Computed values

| crystal | symmetry | system | theory | remark | ionization energy [eV] |
|---|---|---|---|---|---|
| CsK2At3 | P-3m1, trigonal | (10-10) surface plane, 9.0-Å-thick slab | DFT-PBEsol | - | 4.53 |
| ordered AlP0.8As0.2 | Cm, monoclinic | (010) surface plane, 5.8-Å-thick slab | DFT-HSE06 | - | 6.00 |
| Mg2Cd3SeTe4 | R3m, rhombohedral | (11-20) surface plane, 9.0-Å-thick slab | DFT-r2SCAN | - | 5.83 |
| ScAgTe2 | P-421m | (001) surface, 18.2 Å film | r2SCAN+D3(BJ) | - | 5.13 |
| Mg2BiN | R-3m | (11-20) surface, 6.6 Å film | DFT-PBEsol | - | 3.83 |
| Na2AgAuTe2 | P-6m2 | (11-20) surface, 9.3 Å film | DFT-r2SCAN | - | 5.45 |
| Na3BiO4 | P2/c, monoclinic | (010) surface plane, 13.4-Å-thick slab | HSE06@PBE | - | 6.10 |
| α-ThCl4 | - | (100) surface plane, 12.9-Å-thick slab | HISS | - | 9.78 |
| Cs3AuGe4 | Pmmn | (100) surface, 10.7 Å film | HISS | - | 2.74 |
| KLiS | P4/nmm, tetragonal | (100) surface plane, 12.8-Å-thick slab | DFT-PBEsol | - | 4.10 |
| LiBaAlF6 | P312 | (11-20) surface, 5.1 Å film | SCAN+rVV10 | - | 8.41 |
| LiAuS2 | C2/m | (010) surface, 12.4 Å film | SCAN | - | 4.96 |
| Bi2Se2Te | R3m, rhombohedral | isolated sheet, 2 monolayers | HSE06+D3 | doubtful | 5.27 |
| ordered AlP0.4Sb0.6 | R3m, rhombohedral | (11-20) surface plane, 8.3-Å-thick slab | DFT (LDA) | - | 5.26 |
| ZrW2O8 | - | point defect As_O (1-fold site) in a sheet, 1 out of 24 | r2SCAN+rVV10 | doubtful | 6.76 |
| LiBiF4 | I41/a, tetragonal | (001) surface plane, 5.6-Å-thick slab | DFT (LDA) | - | 7.60 |